First-principles data

## regular Si-N bond near the interface of Si3N4 on Si(001), 1.7 Å into the amorphous Si3N4 from interface 2, total charge 0, reaction: among the atoms of Si-N + H2, a step that breaks H-H and forms Si-H and N-H
DFT-r2SCAN results
remark: one path at one site in one model; not checked against measurements
initial-state energy relative to the isolated neutral site and gas-phase H2: 0.79 eV
E_FS − E(site⁰) − E(H2, gas): 2.08 eV

## a regular Si-O bond near the interface of amorphous SiO2 on β-Ga2O3(-201), 1.7 Å into the amorphous SiO2 from interface 1, total charge 0, reaction: Si-O + H2 → Si-H + H-O
DFT-HSE06 results
remark: one path at one site in one model; the bonds that change differ from those named; an end point may not be fully relaxed; the reactants have a lower arrangement; not checked against measurements
initial-state energy relative to the isolated neutral site and gas-phase H2: 0.73 eV

## O vacancy in the interfacial region between an amorphous Al2O3 film and the SnO(001) substrate, 2.7 Å into the SnO from interface 1, total charge 0, reaction: the O vacancy + H2 → 2 H on its cations
HISS results
remark: one path at one site in one model; not checked against measurements
initial-state energy relative to the isolated neutral site and gas-phase H2: 0.06 eV
transition-state energy, E_TS, with the bare neutral site and H2 in the gas phase as the energy zero: 1.20 eV
E_FS − E(site⁰) − E(H2, gas): 0.25 eV

## interface-adjacent O vacancy for o-HfO2(100) on a-SiO2, 5.8 Å into the orthorhombic HfO2 from interface 1, total charge 0, reaction: among the atoms of the O vacancy + H2, a step that breaks Hf-H and forms Hf-H and Hf-H
DFT-r2SCAN results
remark: one path at one site in one model; the start was held apart, and is no minimum; not checked against measurements
initial-state energy relative to the isolated neutral site and gas-phase H2: -0.47 eV

## interface-adjacent O vacancy for o-Hf0.5Zr0.5O2(100) on a-SiO2, 0.3 Å into the orthorhombic Hf0.5Zr0.5O2 from interface 2, total charge 0, reaction: the O vacancy + H2 → 2 H on its cations
DFT-r2SCAN results
remark: one path at one site in one model; may include a change elsewhere in the stack; not checked against measurements
initial-state energy relative to the isolated neutral site and gas-phase H2: 0.01 eV
transition-state energy, E_TS, with the bare neutral site and H2 in the gas phase as the energy zero: 0.92 eV
E_FS − E(site⁰) − E(H2, gas): -0.47 eV

## regular silicon–oxygen bond near the interface of SiO2 on the polar faces of Al0.25Ga0.75N, 1.4 Å into the amorphous SiO2 from interface 2, the N face, (000-1), of Al0.25Ga0.75N against SiO2, total charge 0, reaction: Si-O + H2 → Si-H + H-O
DFT-HSE06 results
remark: one path at one site in one model; the bonds that change differ from those named; the reactants have a lower arrangement; not checked against measurements
initial-state energy relative to the isolated neutral site and gas-phase H2: 0.07 eV

## missing O atom near the interface of La-doped HfO2/SiO2 on an Si(001) substrate, 1.0 Å into the amorphous HfO2 from interface 2, the first interface of SiO2 with HfO2, total charge 0, reaction: the O vacancy + H2 → 2 H on its cations
HISS results
remark: one path at one site in one model; not checked against measurements
initial-state energy relative to the isolated neutral site and gas-phase H2: 0.20 eV
transition-state energy, E_TS, with the bare neutral site and H2 in the gas phase as the energy zero: 0.79 eV
E_FS − E(site⁰) − E(H2, gas): -0.49 eV

## normal Ga-O bond in the near-interface region of HfO2 on GaN(0001), 0.0 Å into the GaN from interface 1, the Ga face, (0001), of GaN against HfO2, total charge 0, reaction: among the atoms of Ga-O + H2, a step that breaks O-Hf, O-Hf, Hf-O, Hf-O, Hf-H, Hf-O, O-Hf and H-H and forms O-H, O-Hf, Hf-O, O-Hf, Hf-O, Hf-O, Hf-H and Hf-O
HISS results
remark: one path at one site in one model; may include a change elsewhere in the stack; not checked against measurements
initial-state energy relative to the isolated neutral site and gas-phase H2: 1.02 eV
E_FS − E(site⁰) − E(H2, gas): 0.83 eV

## O vacancy in the interfacial region between an amorphous Al2O3 film and the ZnO(11-20) substrate, 2.3 Å into the ZnO from interface 1, total charge 0, reaction: the O vacancy + H2 → 2 H on its cations
RPBE results
remark: one path at one site in one model; not checked against measurements
initial-state energy relative to the isolated neutral site and gas-phase H2: 2.31 eV
E_FS − E(site⁰) − E(H2, gas): 1.46 eV